{"compound": "Al(CH3)3(ads) → Al(CH3)2(ads) + CH3(ads) on θ-CuAl2(001) (Al-terminated, Cl precoverage 8.2 nm⁻²)", "system": "surface cell area 1.46 nm²", "method": "rev-vdW-DF2", "remark": "this method missed its lab check on clean surfaces' barriers; the surface itself rearranges; the layer rearranges into a higher form than its reference, and a lower one may exist; it binds differently on the clean surface", "coverage-induced shift of the transition-state energy from its clean-surface value, both relative to the gas phase [eV]": 0.83}
{"compound": "reaction Rh(acac)3* → Rh(acac)2* + acac* on Rh(111) precovered with 3.8 NH per nm²", "system": "1.57 nm² cell, acac: acetylacetonate", "method": "r2SCAN+rVV10//rev-vdW-DF2", "remark": "the same calculation in rev-vdW-DF2 missed its lab check on clean surfaces' barriers; the energy of spin polarization is rev-vdW-DF2's; only an estimate, as no saddle converged; the slab's lower magnetic state isn't used; the clean surface's value is doubtful", "coverage-induced shift of the transition-state energy from its clean-surface value, both relative to the gas phase [eV]": 1.56}
{"compound": "reaction H2* → 2 H* on Al/Ni-terminated NiAl(110) precovered with 7.5 Cl per nm²", "system": "surface cell area 0.94 nm²", "method": "optB88-vdW//rev-vdW-DF2", "remark": "the same calculation in rev-vdW-DF2 missed its lab check on clean surfaces' barriers; it binds differently on the clean surface", "coverage-induced shift of the transition-state energy from its clean-surface value, both relative to the gas phase [eV]": -0.27}
{"compound": "the reaction SiI* → I* + Si* on Mo(110) precovered with 16.9 Si per nm²", "system": "1.12 nm² cell", "method": "RPBE//rev-vdW-DF2", "remark": "the barrier may be too high, as the path starts above the reactants' lowest state; the saddle has no imaginary mode on a rigid slab; the clean surface's value is doubtful", "coverage-induced shift of the transition-state energy from its clean-surface value, both relative to the gas phase [eV]": 1.62}